First-principles data

We ran r2SCAN linear response, Monte Carlo on KBaFe2O6 (space group P4/mmm) (transition: Curie) and found that its Curie temperature by linear response is 720 K.

When rubidium hexaboride (RbB6) (space group Pm-3m) is calculated with DFT-r2SCAN, the formation energy is -0.01 eV/atom.

We ran DFT-PBE on EuTi2As2 (space group I4/mmm) and found that its density is 6.40 g/cm³, its energy above competing phases is 102 meV/atom, its cohesive energy is 4.62 eV/atom and its states at Fermi level is 0.99 per eV per atom.

We ran r2SCANh on CsAgTeO3 (space group P1) and found that its calculated least direct gap is 3.84 eV, its density is 5.03 g/cm³ and its energy above competing phases is 81 meV/atom.

We ran DFT-r2SCAN on Ba5Fe11BO23 (space group P3) and found that its volume is 14.6 Å³/atom.

When Cs2NaCoAs2 (space group C2/m) is calculated with DFT-r2SCAN, the largest atomic moment is 2.12 μB, the magnetisation is 0.00 T and the lead of parallel spins over the best other order is -119 meV per magnetic atom.

We ran DFT-r2SCAN on Ba2FeReO6 (space group P63mc) and found that its energy above competing phases is 27 meV/atom and its states at Fermi level is 0.28 per eV per atom.

We ran a test of r2SCAN+U's magnetic order (no splitting calculated) on Co2(AsO4)Cl (space group P21/m) and found that its mean altermagnetic splitting in HSE06 is 0.000 eV.

We ran DFT-r2SCAN on TiAuGa (space group P63/mmc) and found that its net magnetic moment is 0.00 μB/atom.

When LaRu4Si4 (space group P42/n) is calculated with the learned potential PET-MAD, at its own relaxed structure and not DFT's, the volume by a learned potential is 16.48 Å³ per atom, the formation energy by a learned potential is -0.692 eV per atom and the energy above rivals by a learned potential is 120 meV per atom.

When LaCu3Al4O12 (space group Im-3) is calculated with DFT-r2SCAN, the net magnetic moment is 0.00 μB/atom.

When Ba2BiCuSe4 (space group Amm2) is calculated with r2SCAN+rVV10, the calculated least direct gap is 1.36 eV.